Calculated properties

Task: estimate the transition-state theory on HSE06-D3(BJ)//r2SCAN+rVV10 result for the etch step (*N)2SiF2 + H2O(g) → (*N)SiF2(OH) + *NH (H2O breaking the Si-N back bond; once the site has reacted with 1 HF) on amorphous Si3N4 with 4.3 F and 4.3 NH per nm² (initial bond lengths at one Si site: Si–F 1.58 and 1.58 Å, Si–N 1.73 and 1.74 Å, cell area 1.16 nm²) (remark: r2SCAN+rVV10 missed its lab check on barriers; its edge-sharing tetrahedra may be unusually reactive; one patch of a glass that a learned potential made; one site of one small amorphous model; the surface is metastable, as it has a lower form).
Answer: log10 of the rate of crossing the barrier in s⁻¹ (from the gas at 1 Torr, per free site, 25 °C) -14.8, log10 of the rate of crossing the barrier in s⁻¹ (from the gas at 1 Torr, per free site, 250 °C) -7.6, log10 of the rate of crossing the barrier in s⁻¹ (from the gas at 1 Torr, per free site, 600 °C) -3.6, log10 of the rate constant of crossing the barrier in s⁻¹ (from the adsorbed state, 25 °C) -12.4, log10 of the rate constant of crossing the barrier in s⁻¹ (from the adsorbed state, 250 °C) -2.2 and log10 of the rate constant of crossing the barrier in s⁻¹ (from the adsorbed state, 600 °C) 3.2